First-principles data

## monoclinic C2As2F12N2Te4 (P2_1/c, no. 14), at 4 GPa
r2SCAN+D4 results
CBM effective mass: 1.09 m_0

## triclinic PdO2F2 (P-1, no. 2)
DFT (LDA) results
CBM effective mass: 1.94 m_0